{"compound": "α-quartz SiO2", "space_group": "P3121", "system": "(0001) surface, 7.3 Å film", "method": "r2SCAN", "conduction band minimum below the vacuum level [eV]": 4.62, "lab value": "SiO2 (phase not stated): electron affinity = 0.9 eV"}
{"compound": "InS", "system": "2D sheet", "method": "PBE+D4", "conduction band minimum below the vacuum level [eV]": 4.72}
{"compound": "AgCuS(100) surface", "space_group": "Cmcm", "system": "7.8 Å thick film", "method": "r2SCAN", "conduction band minimum below the vacuum level [eV]": 3.93}
{"compound": "YScInN₃(010) surface", "space_group": "Imm2", "system": "9.4 Å thick film", "method": "LDA", "conduction band minimum below the vacuum level [eV]": 2.85}
{"compound": "Mo₃S₄Te₂", "system": "neutral molybdenum-site vacancy (VMo) (next to 3 S and 3 Te) in a sheet, 27-atom simulation cell", "method": "HSE06", "remark": "doubtful", "conduction band minimum below the vacuum level [eV]": 4.24}
{"compound": "AlBN₂(11-20) surface", "space_group": "P3m1", "system": "8.6 Å thick film", "method": "PBEsol", "conduction band minimum below the vacuum level [eV]": 2.49}
{"compound": "Ba₂LaTaO₆(010) surface", "space_group": "C2/m", "system": "12.3 Å thick film", "method": "PBEsol", "conduction band minimum below the vacuum level [eV]": 1.85}
{"compound": "MoSeTe", "space_group": "P-3m1", "system": "sheet, 2 layers", "method": "PBE+D3(BJ)", "conduction band minimum below the vacuum level [eV]": 3.52}
{"compound": "HfSnO4", "space_group": "Cmmm", "system": "(100) surface, 10.2 Å film", "method": "PW91", "conduction band minimum below the vacuum level [eV]": 6.18}
{"compound": "ordered LiCl₀.₅I₀.₅(11-20) surface", "space_group": "R-3m", "system": "10.0 Å thick film", "method": "HSE06", "conduction band minimum below the vacuum level [eV]": 1.90}
{"compound": "BiSbTe3", "space_group": "R3m", "system": "sheet, 2 layers", "method": "PBE+D3(BJ)", "remark": "doubtful", "conduction band minimum below the vacuum level [eV]": 4.40}
{"compound": "In₃GaSe₃S", "space_group": "Cm", "system": "2D sheet, 1 monolayer", "method": "LDA", "remark": "doubtful", "conduction band minimum below the vacuum level [eV]": 4.36}